r2SCAN+rVV10 predicts that AgMo2AsS3 (Pm) has a theoretical density of 5.73 g cm⁻³, a decomposition energy ΔE_d (compound minus competing phases) of 98 meV/atom and a cohesive energy per atom of 4.53 eV per atom.
r²SCAN gives RuAl2Si (P4/nmm) a formation energy from the elements of -0.4 eV per atom.
r2SCAN+U gives Mn2MoF7 (Cc) a formation energy from the elements of -2.8 eV per atom.
r²SCAN predicts that Y2GeAs2 (P3m1) has a theoretical density of 5.41 g cm⁻³, a decomposition energy ΔE_d (compound minus competing phases) of 181 meV/atom, a cohesive energy per atom of 4.84 eV per atom and a DOS at E_F of 0.15 per eV per atom.